First-principles data

BiSbI6 (space group R3) / PBE+D3(BJ) / atomic volume 41.2 Å3/atom
Al2B3N5 (space group Cm), C substituting for N (site 3 of 5), 6.67% C / rev-vdW-DF2 / a-axis lattice constant 5.676 angstrom / length of lattice vector b 2.689 angstrom / lattice parameter c 11.65 angstrom / average nearest-neighbor distance at the 3-coordinate dopant site 1.551 angstrom / per-atom volume change ΔV/V_0 0.657 %
Al9AuCaCo (space group P-6m2), Ga-on-Al substitution (Ga(Al)) (10-fold site), 1 in 18 / LDA (remark: doubtful: it includes the strain energy of another functional's geometry) / substitutional energy 0.13 eV
AlAgCu2 (space group P2/m), Au substituting for Ag, 12.5% Au / PBE / a-axis lattice constant 4.498 angstrom / length of lattice vector b 2.899 angstrom / lattice parameter c 4.525 angstrom / average nearest-neighbor distance at the 12-coordinate dopant site 2.729 angstrom / per-atom volume change ΔV/V_0 -0.080 %
C5GeSi3Sn (space group C2221) / GFN1-xTB (tight binding) / shear modulus (VRH average) 115.5 GPa / polycrystalline Young's modulus (Hill) 288.1 GPa / frequency of the highest optical mode at Γ in the computed cell 807.7 1/cm / enthalpy of mixing ΔH_mix from the I-4m2 end members SnSi4C5 and SnGe4C5 -50.71 meV per atom / isotropic Poisson ratio (VRH) 0.247 / hardness (Vickers, empirical estimate) 17.45 GPa
LiAuSn (space group P63/mmc), Cd substituting for Au, 8.33% Cd / PBE / a-axis lattice constant 4.759 angstrom / lattice parameter c 6.153 angstrom / average nearest-neighbor distance at the 11-coordinate dopant site 3.105 angstrom / per-atom volume change ΔV/V_0 0.831 %
AgTe2Y (space group P-421m), (100) facet, 13.8 Å film / HSE06 / theoretical minimum direct band gap 1.510 eV
WMoS2Se2 (space group Pm), sheet, 2 layers / PBE+D3(BJ) / cleavage energy 0.57 J/m2
HfSnO4 (space group P21/c), (001) surface, 5.4 Å film / PBE0@PBE / ionization potential 8.57 eV
C3Nb2Ta (space group P-3m1), W-on-Nb substitution (W(Nb)), 1 in 8 / optB88-vdW / density of states N(E) averaged over approximately E_F ± 0.4 eV 0.353 states/eV per atom
GaH3Zr (space group Cmcm), (001) facet, 5.5 Å film / PBEsol (remark: doubtful: the reference from which the result counts may be unsound) / specific surface energy 0.81 J/m2
Al4AsBiSb2 (space group I-42m) / PBE / atomic volume 29.1 Å3/atom
TaNbC2 (space group P-6m2), neutral Nb vacancy, 36-atom cell, from the pure elements / PET-OMAD-S (machine-learned potential) / energy of formation 4.95 eV
CdInO4Sc (space group R3m), (11-20) facet, 7.0 Å film / PBE / EA 4.12 eV
HfO8SnZr2 (space group P-1) / SevenNet-l3i5 (machine-learned potential) / shear modulus (VRH average) 85.21 GPa / polycrystalline Young's modulus (Hill) 223.3 GPa / frequency of the highest optical mode at Γ in the computed cell 741.1 1/cm / enthalpy of mixing ΔH_mix from the C2/m end members HfZr3O8 and HfSn3O8 8.638 meV per atom
FeB-type HfSi (space group Pnma), neutral Hf vacancy, 32-atom cell / PBEsol / mean radial displacement of the defect's first coordination shell (positive outward) -0.084 angstrom / largest displacement magnitude among host-lattice atoms 0.119 angstrom
NbP2Ta (space group Imm2), (010) facet, 8.3 Å film / PBEsol / mean nearest-neighbor separation 2.456 angstrom / extent of the slab's atomic coordinates along the surface normal 6.629 angstrom / closest atom–atom distance 2.367 angstrom
Ag3Cu4Pt (space group R3m), (11-20) facet, 4.1 Å film / r²SCAN / theoretical electronic band gap 0.00 eV
O3PbSr (space group Imma) / SevenNet-0 (machine-learned potential) / Debye characteristic temperature from elastic data 319.4 K
ZrV2 (space group I41/amd), Hf substituting for Zr, under +2.4% of biaxial strain in the (001) plane, 1 in 8 / PBEsol / a-axis lattice constant 5.253 angstrom / lattice parameter c 6.997 angstrom / average nearest-neighbor distance at the 16-coordinate dopant site 3.039 angstrom / per-atom volume change ΔV/V_0 -0.156 %
SiSn (space group Pmma), (100) facet, 12.4 Å film, hydrogen-capped / LDA / distance between the slab's top and bottom atomic planes, not counting H 10.57 angstrom / smallest separation between two non-hydrogen atoms 2.333 angstrom
MnTe2 (space group Pa-3), (001) facet, 6.3 Å film / PBEsol (remark: doubtful) / density of states N(E) averaged over approximately E_F ± 0.2 eV 0.430 states/eV per atom / spin polarization ratio near the Fermi energy -53.29 %
Al3Ga2Sb5 (space group C2), (100) facet, 9.7 Å film / r2SCAN+rVV10 / EA 4.15 eV
MoSSe (space group P-6m2), Ta substituting for Mo (next to 6 S), 1 in 8 / rev-vdW-DF2 / substitutional energy -0.76 eV
PdPtSn8 (space group C222), (100) facet, 6.4 Å film / PBEsol / work function 4.14 eV
α-quartz GeO2, (0001) facet, 9.6 Å film / PBE / mean nearest-neighbor separation 1.770 angstrom / extent of the slab's atomic coordinates along the surface normal 7.192 angstrom / closest atom–atom distance 1.763 angstrom
hexagonal Ag2O (space group P-3m1), (10-11) surface, 12.1 Å film / r2SCAN+rVV10 / work function 5.34 eV
monoclinic LiO2Y (space group P21/c), (010) facet, 9.1 Å film / SevenNet-0 (machine-learned potential) / specific surface energy 1.25 J/m2
quartz (O2Si) (space group P3221), (0001) facet, 9.1 Å film / PBEsol / theoretical electronic band gap 3.67 eV; vs experiment: bulk O2Si (quartz, P3121): band gap 9.0 eV (approximate)
O6SnSr2Ti (space group I4/m), (100) facet, 5.7 Å film / PBE / ionization potential 5.38 eV
NbO4V (space group Imm2), (100) facet, 8.0 Å film / PBEsol / magnetic moment 0.33 Bohr magnetons per atom
PdAl, (001) film, about 7 Å thick, with Ge for the outermost Al / PBE / mean nearest-neighbor separation 2.566 angstrom / vertical distance between the top and bottom atoms 5.836 angstrom / substituent–host NN distance in the slab 2.586 angstrom